DFT results

[r²SCAN] K5OsO6 (space group C2/m): energy separation to the next valence band of the same spin = 1.31 eV
[r²SCAN] orthorhombic Pt2La2Ge (space group Immm): mean Bader effective charge Q_B of La = 1.49 e, mean Bader effective charge Q_B of Pt = -1.18 e, mean Bader effective charge Q_B of Ge = -0.62 e
[r²SCAN] Ba3Rh3In (space group Cmcm): volume per atom = 27.5 Å3/atom
[r²SCAN] FeRhPt (space group Cmcm): elastic stiffness constant C11 = 309 GPa, elastic stiffness constant C12 = 193 GPa, elastic stiffness constant C13 = 222 GPa, elastic stiffness constant C22 = 302 GPa, elastic stiffness constant C23 = 152 GPa, elastic stiffness constant C33 = 301 GPa
[r²SCAN] orthorhombic In2AuSr2 (space group Amm2): product of resistivity and electron mean free path along the least favourable axis = 37.0 ×10⁻¹⁶ Ω m²
[r²SCAN] tetragonal Nb9O25P (space group I-4): bulk modulus = 170 GPa
[r²SCAN+U+rVV10] monoclinic FeRbBr3 (space group C2/c): formation energy = -1.33 eV atom⁻¹
[r²SCAN] monoclinic TaNaS3 (space group C2/c): V_zz(Ta) = 9.81 ×10²¹ V/m², EFG asymmetry (Ta) = 0.88, Ta quadrupolar coupling magnitude = 752 MHz, frequency of the uppermost Ta NQR line = 148 MHz
[r²SCAN+U] triclinic PuPbAg2Cl8 (space group P-1): absolute local spin moment on Pu including SOC = 3.81 μ_B
[r²SCAN+rVV10] C12H8Cl2MnN4 (space group P21/c): calculated band gap = 1.84 eV
[r²SCAN] LaPdSn (space group P-62m): elastic stiffness constant C11 = 135 GPa, elastic stiffness constant C12 = 51.9 GPa, elastic stiffness constant C13 = 69.5 GPa, elastic stiffness constant C33 = 141 GPa, elastic stiffness constant C44 = 46.2 GPa
[r²SCAN] Ti2FePdSb2 (space group I-42d): V_zz(Ti) = -1.74 ×10²¹ V/m², EFG asymmetry (Ti) = 0.82, Ti quadrupolar coupling magnitude = 10.4 MHz, frequency of the uppermost Ti NQR line = 2.06 MHz, V_zz(Fe) = 0.50 ×10²¹ V/m², EFG asymmetry (Fe) = 0.00
[r²SCAN+U+rVV10] monoclinic VMgRbCl6 (space group C2): m_n* at 2° to the bc-plane normal = 6.6 mₑ, electron effective mass along b = 9.7 mₑ
[r²SCAN] orthorhombic InAuAg2Sr (space group Imm2): CIELAB lightness L* = 89, a* value = 1, CIELAB yellow-blue coordinate b* = 4, C* = 4
[r²SCAN] cubic Rh2MgSc (space group Fm-3m): elastic stiffness constant C11 = 228 GPa, elastic stiffness constant C12 = 96.8 GPa, elastic stiffness constant C44 = 65.5 GPa
[r²SCAN] tetragonal Rh3NbLa2As4 (space group P-4m2): formation energy = -1.02 eV atom⁻¹